According to DFT (LDA), the (010) surface of Rh5Sn (space group Cmmm) (11.6 Å film) (remark: doubtful: it includes the strain energy of another functional's geometry) has a surface energy per unit area of 3.18 J m⁻².
At the r²SCAN+SOC level, a gallium substitutional on nickel in PdNiGe (space group P4/nmm) (25% Ga-doped) shows a density of states within about 0.4 eV of the Fermi energy of 0.520 states/eV per atom.
According to r²SCAN+rVV10, a neutral N interstitial in CrAu3 (space group I4/mmm) (32-atom cell, Au-rich) (remark: doubtful: it includes the strain energy of another functional's geometry) has a formation enthalpy of 2.11 eV.
At the DFT-PBEsol level, LaCoB2 (space group Cc) shows a volume of 14.6 A^3/atom.
At the hybrid DFT (HSE06) level, ordered GdPd2Si0.5Ge1.5 (space group Amm2) shows a density of states within about 0.4 eV of the Fermi energy of 0.379 states/eV per atom, a spin polarization near the Fermi level of -6.40 %, a maximum local spin moment of 7.133 μ_B and an energy relative to the composition-weighted average of GdPd2Si2 and GdPd2Ge2 in their I4/mmm forms of -1.687 meV atom⁻¹.
According to DFT (r2SCAN), S substituting for O (site 8 of 8) in MgZn3W4O16 (space group P2) (1 in 32) has a substitution energy of 3.77 eV.
According to DFT-PBEsol, RbNa2TaSe4 (space group I-42m) (remark: without LO-TO splitting) has a highest Γ-point phonon frequency of 271 1/cm.
According to DFT (r2SCAN), the (11-20) surface of Ru3Ni (space group P-6m2) (5.3 Å film) (remark: doubtful) has a magnetization M of 0.37 μB/atom.
According to hybrid DFT (HSE06), InGa4P4Sb (space group Imm2) has a calculated width of the largest electronic gap close to EF of 0.811 eV and a calculated energy gap between occupied and unoccupied states of 0.811 eV.
At the DFT-PBEsol level, a phosphorus substitutional on nitrogen in FePdNi2N (space group P4/mmm) (1/6 substitution) shows an a-axis lattice constant of 3.799 Å, a c of 3.820 Å, a mean dopant-site bond length (CN = 6) of 2.143 Å and a relative change in mean atomic volume of 3.222 %.
As measured, bulk ZnSe (sphalerite, F-43m) has a band gap of 2.58 eV (at Γ). At the DFT-PBEsol level, the (11-20) face of zinc selenide (ZnSe) (space group R3m) (6.0 Å thick) shows a calculated minimum direct band gap of 2.157 eV.
According to DFT (r2SCAN), the (010) surface of ScPtGaAl (space group Cmc21) (9.7 Å film) has a surface energy per unit area of 1.53 J m⁻².
At the DFT (r2SCAN) level, InGa3Al2As6 (space group Pm) shows a calculated width of the largest electronic gap close to EF of 0.953 eV and a calculated energy gap between occupied and unoccupied states of 0.953 eV.
At the PET-OMAD-S (machine-learned potential) level, the (001) surface of RbBeI3 (space group C2/m) (12.0 Å film) shows a surface energy per unit area of 0.03 J m⁻².
At the DFT (r2SCAN) level, the (100) face of Lu2Ni2In (space group P4/mbm) (10.8 Å thick) shows a vacuum work function of 3.18 eV.
According to DFT-PBEsol, the (010) face of Au2AgIn2 (space group Pmmn) (9.3 Å thick) (remark: doubtful) has a density of states within about 0.2 eV of the Fermi energy of 0.274 states/eV per atom.